compound, symmetry, case, theory, remark, result
(110)-oriented HfZr2Zn3 surface, "P4/mmm, #123", 11.6 Å film, r²SCAN, -, density of states N(E) averaged over approximately EF ± 0.2 eV 0.721 states/eV per atom
orpiment (As2S3), P21/c, "Cd substituting for As (site 2 of 2), 1 in 16", r2SCAN+D3(BJ), -, "unit-cell edge length a 4.181 angstrom; lattice constant b 9.658 angstrom; lattice constant c 12.35 angstrom; ⟨dNN⟩ (dopant site, 3-fold coordination) 2.553 angstrom; ΔV/V (per-atom volumes) -0.464 %"
(010)-oriented Ba3SnCl2 surface, "Immm, #71", 9.9 Å film, MS-B86bl, -, density of states N(E) averaged over approximately EF ± 0.2 eV 0.240 states/eV per atom
(10-11)-oriented Fe2Co3 surface, "R-3m, #166", 6.4 Å film, LDA, not the ground state, density of states N(E) averaged over approximately EF ± 0.2 eV 1.200 states/eV per atom; spin polarisation in the vicinity of the Fermi level -57.38 %; largest on-site spin moment 2.858 Bohr magnetons
Mg6LaSc, "P4/mmm, #123", "neutral vacancy on the Mg sublattice (next to 2 La, 10 Mg and 2 Sc), 32-atom cell", PBEsol, -, density of states N(E) averaged over approximately EF ± 0.4 eV 0.638 states/eV per atom
CsRb3Br4F4, Amm2, -, SevenNet-l3i5 (machine-learned potential), -, V/N 29.7 Å³ per atom
(11-20)-oriented BaMgCu2 surface, "R-3m, #166", 9.0 Å film, TM, -, density of states N(E) averaged over approximately EF ± 0.2 eV 0.614 states/eV per atom
MnB2TiO6, R-3, -, r2SCAN+rVV10, -, calculated max. energy gap near EF 1.447 eV; calculated gap between the highest occupied and lowest unoccupied levels 1.447 eV